DFT results

| Formula | Space group | System | Functional | Density of states within about 0.4 eV of the Fermi energy [states/eV per atom] |
|---|---|---|---|---|
| BaBiO3 (barium bismuthate) | P-1 | Te substituting for Bi (site 2 of 2), 1 in 6 | HSE06 | 0.085 |